DFT results

Within r²SCAN+U, orthorhombic Cr2Ga2Bi2O9 (Pbam) is found to have a theoretical E_g^dir of 2.09 eV and a theoretical band gap with SOC of 1.92 eV.
Within r²SCAN+U, triclinic Cu3Fe4P6O24 (P-1) is found to have a theoretical E_g^dir of 1.96 eV.
SrTi4(PO4)6 (R-3) was studied in HSE06 hybrid DFT, where its theoretical E_g^dir equals 4.69 eV and its theoretical band gap with SOC equals 4.68 eV.
Within HSE06 hybrid DFT, rhombohedral ordered CaI0.5Br1.5 (R-3m) is found to have a theoretical E_g^dir of 5.10 eV, a theoretical band gap with SOC of 4.88 eV and a theoretical min. direct gap (incl. SOC) of 4.88 eV.
Within HSE06 hybrid DFT, triclinic C11H10Cu2I2N2S (P-1) is found to have a theoretical E_g^dir of 2.79 eV, a theoretical band gap with SOC of 2.71 eV and a theoretical min. direct gap (incl. SOC) of 2.73 eV.
Within HSE06 hybrid DFT, C12H19N3O2 (P-1) is found to have a theoretical E_g^dir of 5.36 eV and a theoretical band gap with SOC of 5.29 eV.
monoclinic Tl2K3CsBr6 (C2/m) was studied in r²SCAN+rVV10, where its theoretical E_g^dir equals 4.03 eV and its theoretical band gap with SOC equals 3.75 eV.
Within HSE06 hybrid DFT, Rb2BaCr2O8 (R-3m) is found to have a theoretical E_g^dir of 4.65 eV and a theoretical band gap with SOC of 4.47 eV.
monoclinic ScY2Rb3O6 (C2/m) was studied in HSE06 hybrid DFT, where its theoretical E_g^dir equals 5.14 eV and its theoretical band gap with SOC equals 5.03 eV.
Sr3Mg2Cu2P4 (P-3m1) was studied in HSE06 hybrid DFT, where its theoretical E_g^dir equals 1.65 eV and its theoretical band gap with SOC equals 0.96 eV.
Within HSE06 hybrid DFT, C18H22CuN4O6 (P-1) is found to have a theoretical E_g^dir of 4.04 eV.
In the lab, CaIn2S4 (Fd-3m) shows a band gap of 1.98 eV and an optical gap of 2.03 eV (powder, direct, hydrothermal microspheres, UV-Vis DRS Tauc plot). Within HSE06 hybrid DFT, CaIn2S4 (Cmcm) is found to have a theoretical E_g^dir of 1.88 eV and a theoretical band gap with SOC of 1.69 eV.